Calculations on the (110) surface of Li2CaBr4 (space group C2/m) (8.1 Å film) with TASK yield a VBM depth below vacuum of 7.50 eV.
Calculations on S replacing Cl (S_Cl) (site 2 of 2) in AuRb4ICl2 (space group P2/m, no. 10) (1 in 8) with PET-OMat-S+D3(BJ) (machine-learned potential) yield a substitution energy of 2.75 eV.
With r2SCAN, we obtain for a neutral B interstitial defect (B_i) in Zr3IrN (zirconium iridium nitride) (space group Cmcm, no. 63) (30-atom cell, from the pure elements) an energy of formation of 0.17 eV.
Calculations on a neutral vacancy on the P sublattice (V_P) (site 1 of 4) in In6NP4As (space group P3m1, no. 156) (36-atom cell) with r2SCAN0 (remark: doubtful) yield a M_tot per cell of 0.500 μ_B and a maximum local spin moment of 0.067 μ_B.
With MACE-MPA-0 (machine-learned potential), we obtain for the Ni-Au-Sn compound NiAuSn6 (space group C2/m, no. 12) a mean atomic volume of 26.7 Å3/atom.
With PBEsol, we obtain for Y2Sc2CSn2 (space group I4/mmm) a Voigt–Reuss–Hill shear modulus of 53.37 GPa, a Young's modulus E in the Hill approximation of 131.5 GPa, an elastic stiffness constant C11 of 183.6 GPa, an elastic stiffness constant C12 of 43.10 GPa, an elastic stiffness constant C13 of 29.37 GPa and an elastic stiffness constant C33 of 168.0 GPa.
Calculations on Fe replacing Ti (Fe_Ti) in dititanium carbide (space group I41/amd, no. 141) (1 in 16) with MVS yield a near-Fermi-level density of states (DOS, window half-width ≈ 0.4 eV) of 0.506 states/eV per atom, a spin polarization near the Fermi level of 9.83 %, a M_tot per cell of 4.096 μ_B and a maximum local spin moment of 2.642 μ_B.
Calculations on a neutral Mg-on-Al antisite in Mg3Ag4Al (space group R-3m) (32-atom cell) with HSE06 yield a near-Fermi-level density of states (DOS, window half-width ≈ 0.4 eV) of 0.238 states/eV per atom.
Calculations on a (100)-oriented surface of LaNiAs2 (lanthanum nickel arsenide) (space group P4/nmm, no. 129) (9.9 Å film) with HSE06 yield a theoretical band gap Eg of 0.00 eV.
With PET-OMat-S (machine-learned potential), we obtain for Zn3Hg3SeS3Te2 (space group Cm, no. 8) a heat of formation of -0.36 eV atom⁻¹.
Calculations on Ga replacing In (Ga_In) in Hf2TiInC (hafnium titanium indium carbide) (space group P2/m, no. 10) (1 in 6) with r2SCAN yield a lattice constant a of 4.219 angstrom, a cell length b of 4.459 angstrom, a lattice parameter c of 4.530 angstrom, a doped-site bond distance d_avg, averaged over the 12 nearest neighbours of 3.086 angstrom and a change in average atomic volume of -1.017 %.
Calculations on La replacing Y (La_Y) (next to 6 Zn) in Y-Zn-Sn compound YZnSn (space group P63/mmc, no. 194) (1 in 12) with PBEsol yield a near-Fermi-level density of states (DOS, window half-width ≈ 0.4 eV) of 0.213 states/eV per atom.
With LDA, we obtain for Mn replacing Pt (Mn_Pt) in A15 PtCr3 (1 in 8) a near-Fermi-level density of states (DOS, window half-width ≈ 0.4 eV) of 1.350 states/eV per atom.
With PBEsol, we obtain for the (100) surface of Nb4N5 (space group I4/m) (6.8 Å film) a surface energy of 2.03 J/m2.
With HSE06, we obtain for Hf replacing Ti (Hf_Ti) in ZrTi2H4 (zirconium titanium hydride) (space group Fd-3m, no. 227) (1 in 16) (remark: doubtful: it includes the strain energy of another functional's geometry) a substitution energy of 0.48 eV.
Calculations on a (11-20)-oriented surface of ordered In0.2Al0.8As0.2Sb0.8 (space group R3m, no. 160) (8.7 Å film) with r2SCAN+D3(BJ)-ATM yield a surface energy of 0.65 J/m2.
Calculations on Mg replacing Ga (Mg_Ga) in a sheet of ordered In0.5Ga0.5S0.5Se0.5 (1 in 9) with HSE06 (remark: doubtful) yield an electron affinity χ of 5.03 eV.
Calculations on the (100) surface of Cu2Ge3O8 (space group C2/m) (9.6 Å film) with PBEsol (remark: not the ground state) yield a maximum local spin moment of 0.651 μ_B.
With revTPSS, we obtain for NaSrAs (sodium strontium arsenide) (space group F-43m, no. 216) a theoretical band gap Eg of 1.41 eV.
With r2SCAN+rVV10, we obtain for Se replacing Cl (Se_Cl) in La3Ga4Cl (lanthanum gallium chloride) (space group I4/mcm, no. 140) (1 in 4) a substitution energy of -0.07 eV.
Calculations on Zr substituting for Nb in Ti3Ta4NbC4 (space group P3m1) (1 in 4) with MACE-MPA-0 (machine-learned potential) yield a substitution energy of 0.00 eV.
With r2SCAN, we obtain for Be replacing In (Be_In) in thortveitite-type indium germanate (space group C2/m, no. 12) (1 in 6) a lattice constant a of 6.324 angstrom, a cell length b of 9.029 angstrom, a lattice parameter c of 4.908 angstrom, a doped-site bond distance d_avg, averaged over the 6 nearest neighbours of 2.096 angstrom and a change in average atomic volume of -3.443 %.
With HSE06, we obtain for Ir substituting for Sn in stannite Cu2CdSnSe4 (space group I-42m) (1 in 4) a theoretical maximum gap around the Fermi energy of 0.666 eV and a theoretical electronic gap between occupied and empty levels of 0.000 eV. In the lab, undoped Cu2CdSnSe4 (I-42m) shows a band gap of 0.9 eV.
Calculations on IrPTe (space group P21/c, no. 14) with PBEsol yield a bulk modulus K of 161 GPa.